DFT results

BiSbTe3 (R3m), sheet, 2 layers
functional: PBE+D3(BJ)
avg. NN distance r$_{NN}$: 3.056 Å
height difference Δz between the highest and lowest atoms: 17.54 Å
average interlayer spacing: 10.07 Å

tetragonal TiCoCuAl (110) (No. 99), 7.9 Å thick film
functional: PBEsol
avg. NN distance r$_{NN}$: 2.432 Å
height difference between the highest and lowest nuclei in the film: 6.300 Å
minimum nearest-neighbour distance: 2.321 Å

RuGe2 (Fm-3m), (111) surface, 13.5 Å film
functional: PBEsol
avg. NN distance r$_{NN}$: 2.488 Å
height difference between the highest and lowest nuclei in the film: 11.55 Å
minimum nearest-neighbour distance: 2.461 Å

hcp Re (11$\bar{2}$0), 8.3 Å thick film
functional: PBE
avg. NN distance r$_{NN}$: 2.560 Å
height difference between the highest and lowest nuclei in the film: 6.604 Å
minimum nearest-neighbour distance: 2.538 Å

hexagonal CoCu (11$\bar{2}$0) (No. 187), 8.6 Å thick film
functional: PBEsol
avg. NN distance r$_{NN}$: 2.368 Å
height difference between the highest and lowest nuclei in the film: 7.382 Å
minimum nearest-neighbour distance: 2.281 Å

tetragonal PtAl (110) (No. 123), 9.0 Å thick film
functional: PBEsol
avg. NN distance r$_{NN}$: 2.591 Å
height difference between the highest and lowest nuclei in the film: 6.748 Å
minimum nearest-neighbour distance: 2.533 Å

β-BeO (110), 8.2 Å thick film
functional: r2SCAN
avg. NN distance r$_{NN}$: 1.518 Å
height difference between the highest and lowest nuclei in the film: 7.379 Å
minimum nearest-neighbour distance: 1.425 Å

CoPt, (11-20) film, about 8 Å thick ({110} on the underlying cubic axes), with Fe for the outermost Co
functional: PBE
avg. NN distance r$_{NN}$: 2.573 Å
height difference Δz between the highest and lowest atoms: 6.716 Å
distance from a substituted site to the nearest host atom in the film: 2.493 Å

anti-CdCl2-type Cs$_{2}$O (11$\bar{2}$0) (No. 166), 8.2 Å thick film
functional: r2SCAN
avg. NN distance r$_{NN}$: 2.656 Å
height difference between the highest and lowest nuclei in the film: 6.701 Å
minimum nearest-neighbour distance: 2.597 Å

trigonal MoSeTe (No. 164), nanosheet, 2 layers thick
functional: PBE+D3(BJ)
avg. NN distance r$_{NN}$: 2.597 Å
height difference Δz between the highest and lowest atoms: 9.986 Å
average interlayer spacing: 6.409 Å

SnO (Pmn21), sheet, 2 layers
functional: r2SCAN+D3(BJ)
avg. NN distance r$_{NN}$: 2.121 Å
height difference Δz between the highest and lowest atoms: 8.464 Å
average interlayer spacing: 5.817 Å

hexagonal CaIn$_{2}$ (11$\bar{2}$0) (No. 194), 4.9 Å thick film
functional: PBEsol
avg. NN distance r$_{NN}$: 3.018 Å
height difference between the highest and lowest nuclei in the film: 2.607 Å
minimum nearest-neighbour distance: 2.890 Å